r2SCAN+rVV10 predicts that LiHgGaCl₄ in C2/m has a theoretical bandgap of 3.08 eV.
r2SCAN meta-GGA predicts that Mg₄RuPtSi₂ in P6̄m2 has a real relative permittivity (n² − k²) at 633 nm of 2.3 and an ε2 at 633 nm of 10.
r2SCAN+U gives Sr3NiNb2O9 in P-3m1 a volume per atom of 12.8 Å³ per atom.
r2SCAN meta-GGA predicts that Au₂InSb in R3̄m has a formation energy from the elements of -0.10 eV/atom.
r2SCAN meta-GGA predicts that YPtGa2Al4 in P4/mmm has a colour parameter L* of 78, a CIE a* of 0.00, a colour coordinate b* of 2 and a chroma C* of 2.
r2SCAN meta-GGA gives PdZnInGa in Cm a formation energy from the elements of -0.28 eV/atom.
r2SCAN+rVV10 shifted to the HSE06 gap predicts that Rb2NiPt2S4 in Fmmm has a theoretical excess of the optical onset over the energy gap of 0.10 eV, a direct-transition absorption onset at α = 10 × 10⁴ cm⁻¹ of 3.32 eV, a direct absorption coefficient at 589 nm of 0.00 per μm and an ideal solar cell efficiency η (thickness L = 0.5 μm, direct absorption) of 18.3 %.
r2SCAN meta-GGA predicts that IrPtZnGa in Pmmm has a bulk modulus of 220 GPa.
r2SCAN+rVV10 gives Cs₃Zr₂Cl₉ in P6₃/mmc a per-atom electron population of the occupied Cs(5p) states of 6.0, a barycentre of the filled part of the Cs 5p band referenced to the valence band edge Ev of -9.13 eV, a per-atom electron population of the occupied Zr(4d) states of 2.6, a barycentre of the filled part of the Zr 4d band referenced to the valence band edge Ev of -3.88 eV, a per-atom electron population of the occupied Cl(3p) states of 5.5 and a barycentre of the filled part of the Cl 3p band referenced to the valence band edge Ev of -4.63 eV.
HSE06 hybrid DFT gives PdPtSe₂ in P4̄m2 a theoretical bandgap of 0.37 eV.
r2SCAN meta-GGA gives La₂Ni₃CuAs₄ in P4̄m2 a shortest Ni–As distance of 2.38 angstrom, a shortest Cu–As distance of 2.48 angstrom and a shortest La–Ni distance of 3.19 angstrom.
r2SCAN meta-GGA predicts that Ir₅Al₆ in Immm has an elastic stiffness constant C44 of 109 GPa, an elastic stiffness constant C55 of 92.1 GPa and an elastic stiffness constant C66 of 113 GPa.
r2SCAN meta-GGA predicts that Co3Ni2Pd2 in C2/m has an EFG tensor eigenvalue Vzz for Ni of 1.36 ×10²¹ V/m², a Ni-site field-gradient asymmetry parameter of 0.92, a Ni NQCC (absolute value) of 5.34 MHz, a highest nuclear quadrupole resonance frequency of nickel of 3.02 MHz, an EFG tensor eigenvalue Vzz for Pd of 1.52 ×10²¹ V/m² and a Pd-site field-gradient asymmetry parameter of 0.17.
r2SCAN meta-GGA predicts that delafossite CuAlO₂ in R3̄m has an Al NQCC (absolute value) of 3.42 MHz, a highest nuclear quadrupole resonance frequency of aluminum of 1.03 MHz, an EFG tensor eigenvalue Vzz for O of 3.42 ×10²¹ V/m², an O-site field-gradient asymmetry parameter of 0.00, an O NQCC (absolute value) of 2.12 MHz and a highest nuclear quadrupole resonance frequency of oxygen of 0.636 MHz.
r2SCAN+rVV10 shifted to the HSE06 gap gives TeSe₂ in P2 a theoretical excess of the optical onset over the energy gap of 0.17 eV, a direct-transition absorption onset at α = 10 × 10⁴ cm⁻¹ of 1.35 eV, a direct absorption coefficient at 589 nm of 19 per μm and an ideal solar cell efficiency η (thickness L = 0.5 μm, direct absorption) of 24.5 %.
r2SCAN meta-GGA gives ScHf2Zn9 in R-3m a d(log moment)/d(log volume) of 0.19 and a bulk modulus −V(∂P/∂V) of 110 GPa.
r2SCAN meta-GGA predicts that CrNi₅Rh₆ in Cmmm has a per-atom electron population of the occupied Cr(3d) states of 4.9, a Cr 3d-band center vs. EF (occupied states) of -2.51 eV, a per-atom electron population of the occupied Ni(3d) states of 8.7, a Ni 3d-band center vs. EF (occupied states) of -2.29 eV, a per-atom electron population of the occupied Rh(4d) states of 8.3 and a Rh 4d-band center vs. EF (occupied states) of -3.02 eV.
r2SCAN meta-GGA gives MgNi₉Sb₂ in P4/mmm a shortest Mg–Ni distance of 2.56 angstrom, a dNN(Ni–Ni) of 2.56 angstrom and a shortest Ni–Sb distance of 2.57 angstrom.
r2SCAN meta-GGA gives Sr₃Ag₂In in P4/mmm a bulk modulus of 31 GPa.
r2SCAN+U+rVV10 shifted to the HSE06 gap gives Rb₂LiTiBr₆ in C2/m a theoretical excess of the optical onset over the energy gap of 0.27 eV, a direct-transition absorption onset at α = 10 × 10⁴ cm⁻¹ of 3.89 eV, a direct absorption coefficient at 589 nm of 0.00 per μm and an ideal solar cell efficiency η (thickness L = 0.5 μm, direct absorption) of 4.5 %.
r2SCAN+U predicts that KFeF₃ in Cmmm has an elastic stiffness constant C44 of 28.0 GPa, an elastic stiffness constant C55 of 20.2 GPa and an elastic stiffness constant C66 of 11.9 GPa.
r2SCAN meta-GGA gives ZrPd₆Sn in P4/mmm a per-atom electron population of the occupied Zr(4d) states of 2.7, a Zr 4d-band center vs. EF (occupied states) of -3.37 eV, a per-atom electron population of the occupied Pd(4d) states of 9.3, a Pd 4d-band center vs. EF (occupied states) of -3.24 eV, a per-atom electron population of the occupied Sn(5s) states of 1.4 and a Sn 5s-band center vs. EF (occupied states) of -7.83 eV.
r2SCAN meta-GGA gives Mn₃GeN in Pm3̄m a shortest Mn–N distance of 2.00 angstrom and a shortest Mn–Ge distance of 2.83 angstrom.
r2SCAN meta-GGA gives RhPtGa₃ in Immm a resistivity–mean free path product along the worst axis of 22.3 ×10⁻¹⁶ Ω m².
r2SCAN meta-GGA gives Zr2Ir9Zn in P4/mmm a PDOS(EF) of zirconium 4d orbitals per eV per atom of Zr of 0.39, a PDOS(EF) of iridium 5d orbitals per eV per atom of Ir of 0.84 and a PDOS(EF) of zinc 3d orbitals per eV per atom of Zn of 0.042.
r2SCAN meta-GGA gives LaCdSnH in P4/nmm a plasma energy of 1.35 eV, an rms band velocity at the Fermi level of 4.92 ×10⁵ m/s, a ρ0λ product of 147 ×10⁻¹⁶ Ω m², a minimum plasma frequency of 1.13 eV, a maximum Drude plasma frequency of 1.44 eV and a ρ × λ (best axis) of 138 ×10⁻¹⁶ Ω m².
r2SCAN+rVV10 gives BaAu₂InBi in I4̄m2 a theoretical energy gap including spin-orbit interaction of 0.00 eV.
r2SCAN meta-GGA predicts that HfNbGe in I4/mmm has a PDOS(EF) of hafnium 5d orbitals per eV per atom of Hf of 0.48, a PDOS(EF) of niobium 4d orbitals per eV per atom of Nb of 0.59, a PDOS(EF) of germanium 4s orbitals per eV per atom of Ge of 0.007 and a PDOS(EF) of germanium 4p orbitals per eV per atom of Ge of 0.12.
r2SCAN meta-GGA gives MgPd₂Au in P4/mmm a resistivity–mean free path product along the worst axis of 11.9 ×10⁻¹⁶ Ω m².
r2SCAN meta-GGA gives Li₆HfTi₂N₆ in P3̄ a convex hull distance ΔE_hull of 23 meV per atom, an atomization energy per atom of 4.86 eV/atom, a theoretical density of 4.78 g/cc and a SOC-corrected formation energy of -1.263 eV/atom.
r2SCAN+rVV10 predicts that Sr₃Ca₂Ir in C2/c has a saturation magnetization of 0.009 T and an electron spin polarisation at εF of 7 %.
r2SCAN meta-GGA predicts that B2 YbRh has a real relative permittivity (n² − k²) at 633 nm of -5.6 and an ε2 at 633 nm of 12.